DFT results

[r2SCAN+rVV10] CoNi2Zn2P2S2 (R3m): mass density = 5.06 g/cm^3, energy relative to competing phases = 156 meV/atom, cohesive energy per atom = 4.06 eV atom⁻¹, DOS at E_F = 0.29 per eV per atom